First-principles data

Task: estimate the HSE06 result for copper interstitial close to the amorphous Al2O3/amorphous InGaZnO4 interface (z = 1.2 Å into a-InGaZnO4 (z = 0 at interface 1), nearest bonded atoms 4 O at q = +3 and 3 O at q = +1) (remark: one site in one model; the glass itself may hold the carrier).
Answer: transition level above valence band of amorphous InGaZnO4 (+2/+1) 2.04 eV, transition level below conduction band of amorphous InGaZnO4 (+2/+1) 0.59 eV, transition level above valence band of amorphous Al2O3 (+2/+1) 1.63 eV and transition level below conduction band of amorphous Al2O3 (+2/+1) 3.80 eV

Q: What does r²SCAN give for defect complex of an oxygen vacancy and an added sulfur atom near the a-HfO2/a-InGaZnO4 heterointerface (in the amorphous HfO2, 0.0 Å away from interface 1) (remark: one site in one model; one charge is only metastable; the glass itself may hold the carrier; the passivant doesn't stay bonded at the defect; the defect moves or rebonds away from this site; includes a wider rearrangement of the stack; the same calculation in HSE06 missed its lab check)?
A: The transition level above valence band of amorphous InGaZnO4 (+6/+5) is 2.11 eV.

Task: estimate the r²SCAN result for N on O's site with added H near the interface of amorphous SiO2 on amorphous InGaZnO4 (3.0 Å into the amorphous InGaZnO4 from interface 1) (remark: one site in one model; a metastable level in HSE06; the glass itself may hold the carrier; the passivant doesn't stay bonded at the defect; includes a wider rearrangement of the stack; an unsure charge correction; its depth differs with its charge; the same calculation in HSE06 missed its lab check).
Answer: transition level above valence band of amorphous InGaZnO4 (+3/+2) 0.41 eV